Compound, Symmetry, Case, Functional, Remark, Result
Sr3Zr2O7 (strontium zirconium oxide), "I4/mmm, No. 139", -, PBE, -, effective mass of electrons 0.54 m0
Mg2CrSeO8, Amm2, on the lattice of Mg2CrWO8, PBE, -, computed minimum direct band gap 2.605 eV
CrVS4 (chromium vanadium sulfide), "P2/m, No. 10", ε_biax = -1.5% in the (001) plane, PBE+D3(BJ), -, "average DOS within approximately ±0.4 eV of the Fermi level 0.495 states/eV per atom; maximum local spin moment 1.693 Bohr magnetons; strain energy 3.713 meV per atom; average in-plane normal stress (+ tensile, − compressive) -2.354 GPa"
K4ZnAsP, "R3m, No. 160", uniaxially strained by +1.5% along [11-20], PBE, -, effective mass of electrons 0.26 m0
TiTaCu6 intermetallic, "Pmm2, No. 25", -, EAM (force field), doubtful: it relaxed to a cell whose proportions differ from the given one's by over 8%, G_VRH 37.99 GPa; VRH Young's modulus 103.3 GPa; Poisson's ratio (Voigt–Reuss–Hill average) 0.359; longitudinal wave speed c_L in a polycrystal 4.197 km/s; transverse wave speed c_T in a polycrystalline solid 1.966 km/s; Debye characteristic temperature from elastic data 281.1 K
Co3Rh intermetallic, "R-3m, No. 166", -, MACE-MPA-0 (machine-learned potential), -, heat of formation 0.08 eV/atom
1T-TiSe2, -, -, MS2, -, average DOS within approximately ±0.2 eV of the Fermi level 0.222 states/eV per atom; Fermi-surface average of v_F 3.262 10⁵ m/s
Y2TaSbO8, "Cm, No. 8", -, PBE, doubtful, effective mass of electrons 1.53 m0